Simulation summary

InGaZnO4 [P2/m], Mg on Zn's site next to Sn on In's site, Ga and Zn ordered in rows, charge +1, on the In site with 6 O at 2.17 to 2.23 Å; DFT-r2SCAN (remark: such values missed their lab check); ΔEB(O 1s) w.r.t. perfect bulk (initial-state approx., 1 atom, 1.0 Å from defect center): 0.50 eV; ΔEB(O 1s) w.r.t. perfect bulk (initial-state approx., 1 atom, 2.1 Å from defect center): 0.01 eV; initial-state O 1s BE shift vs. pristine bulk (one atom at 2.5 Å from the defect center, lower-valued of 2 distinct environments there): 0.61 eV; initial-state O 1s core-level binding energy shift relative to the pristine crystal for an atom 2.5 Å from the defect center (higher value of 2 inequivalent site types at that distance): 0.68 eV; ΔEB(O 1s) w.r.t. perfect bulk (initial-state approx., 1 atom, 3.0 Å from defect center): 0.68 eV; oxygen 1s initial-state chemical shift in binding energy, referenced to the perfect lattice and averaged over the 2 atoms in the lower-valued of 2 distinct sets lying 3.1 Å from the centre of the defect: -0.02 eV
quartz (silicon(IV) oxide) [#154], H_i defect, q = -1; DFT-r2SCAN (remark: such values missed their lab check); initial-state O 1s BE shift vs. pristine bulk (one atom at 2.2 Å from the defect center, lower-valued of 2 distinct environments there): -1.97 eV; initial-state O 1s core-level binding energy shift relative to the pristine crystal for an atom 2.2 Å from the defect center (higher value of 2 inequivalent site types at that distance): -1.80 eV; ΔEB(O 1s) w.r.t. perfect bulk (initial-state approx., 1 atom, 2.3 Å from defect center): -1.77 eV; initial-state EB(defective) − EB(pristine) for O 1s, averaged over 2 atoms 2.5 Å from the defect center: -0.96 eV; ΔEB(O 1s) w.r.t. perfect bulk (initial-state approx., 1 atom, 2.7 Å from defect center): -0.74 eV; ΔEB(O 1s) w.r.t. perfect bulk (initial-state approx., 1 atom, 2.9 Å from defect center): -0.72 eV